Calculations on Cu2Zn2Ga (space group C2/m) with r2SCAN yield an absorption cross section per unit volume of a small sphere in water from 400 to 700 nm of 12 μm²/μm³ and an absorption cross section per unit volume of a small sphere in water from 700 to 1350 nm of 2.7 μm²/μm³. With r2SCAN, we obtain for tetragonal CuAu2GeSe4 (space group I-4, No. 82) an ε_2^inter(0.5 eV) of 13, an ε_2^inter(0.75 eV) of 13, an ε_2^inter(1 eV) of 7.9, an ε_2^inter(1.25 eV) of 8.3, an ε_2^inter(1.5 eV) of 7.9 and an ε_2^inter(2 eV) of 5.1. With r2SCAN, we obtain for SrCuScSeS2 (space group Cmcm) a NN Cu–S separation of 2.28 Å, a NN Cu–Se separation of 2.43 Å, a NN Sc–S separation of 2.64 Å and a NN Sr–Se separation of 3.06 Å. With HSE06, we obtain for orthorhombic CsMgGaF6 (space group Imma, No. 74) a calculated E_g^dir of 8.30 eV and a calculated energy gap including spin-orbit interaction of 8.18 eV. With r2SCAN, we obtain for tetragonal VCo3Ni4 (space group I4/mmm, No. 139) a ρλ figure of merit along the worst transport axis of 18.1 ×10⁻¹⁶ Ω m² and a spin polarisation of the current of -3 %. Calculations on tetragonal ZrCuGeAs (space group P4/nmm, No. 129) with r2SCAN yield a rigidity modulus of 77.3 GPa, a Young modulus of 193 GPa, a Poisson's ratio of 0.25, a ρ of 7.54 g/cm3, a bulk modulus of elasticity of 126 GPa and a universal anisotropy of 0.16. Calculations on FeV2O4 (space group C2/c) with r²SCAN+U yield a mean net atomic charge of Fe from Bader analysis of 1.44 e, a mean net atomic charge of V from Bader analysis of 1.93 e and a mean net atomic charge of O from Bader analysis of -1.32 e. Calculations on orthorhombic Rh4InAs3 (space group Imm2, No. 44) with r2SCAN yield a ρλ figure of merit along the worst transport axis of 42.9 ×10⁻¹⁶ Ω m². With r²SCAN+U, we obtain for monoclinic Mn3O(PO4)3 (space group P21/m, No. 11) a Drude plasma frequency of 0.22 eV, an rms band velocity at the Fermi level of 0.60 ×10⁵ m/s, a bulk resistivity × electron mean free path of 722 ×10⁻¹⁶ Ω m², a plasma frequency along the direction where it is lowest of 0.12 eV, a largest principal plasma frequency of 0.31 eV and a ρλ product along the best axis of 384 ×10⁻¹⁶ Ω m². Calculations on trigonal ThScZn2Ga2 (space group P-3m1, No. 164) with r2SCAN yield an ε_2^inter(0.5 eV) of 24, an ε_2^inter(0.75 eV) of 39, an ε_2^inter(1 eV) of 35, an ε_2^inter(1.25 eV) of 32, an ε_2^inter(1.5 eV) of 24 and an ε_2^inter(2 eV) of 23. Calculations on Nb5As3 (space group Pnma) with r2SCAN yield a mean Bader atomic volume of niobium of 15.6 Å^3 and a mean Bader atomic volume of arsenic of 19.6 Å^3. Calculations on monoclinic SrPt4As6 (space group C2/c, No. 15) with HSE06 yield a calculated band gap of 0.43 eV. Calculations on Sr3Ru4Ga4 (space group I-43m) with r2SCAN yield an ε_2^inter(3 eV) of 9.8 and an ε_2^inter(5 eV) of 5.0. Calculations on monoclinic TlCuScF6 (space group C2, No. 5) with r2SCAN yield a Cu-site μ_spin magnitude (incl. SOC) of 0.77 μ_B and a total spin mag. moment incl. SO coupling of 1.00 μB per formula unit. With r²SCAN+rVV10, we obtain for monoclinic Cs3Pb2PaS6 (space group C2/m, No. 12) a density-of-states mass of conduction electrons of 12 m0, a 300 K effective density of conduction-band states N_C of 1e+21 per cm³, a spacing of the two lowest CBs of 0.10 eV, a m_h* of 0.99 m0, a m*_DOS,h of 2.2 m0 and a N_v at 300 K of 8.4e+19 per cm³. Calculations on tetragonal La2CoZnSb (space group P4/mmm, No. 123) with r²SCAN+rVV10 yield an absorption cross section per unit volume of a small sphere in water from 400 to 700 nm of 12 μm²/μm³ and an absorption cross section per unit volume of a small sphere in water from 700 to 1350 nm of 5.3 μm²/μm³.